DFT results

formula	symmetry	case	theory	distance from the Ca atom to its nearest neighbour, S (charge +2) [Å]	displacement of the Ca atom from the lattice site (charge +2) [Å]	distance from the Ca atom to its nearest neighbour, S (charge 0) [Å]	displacement of the Ca atom from the lattice site (charge 0) [Å]
Zn$_{4}$SeS$_{3}$	#215	$\mathrm{Ca_{Zn}}$, alloy with ordered site occupancies	DD-RSH-CAM	2.61	1.44	2.60	0.11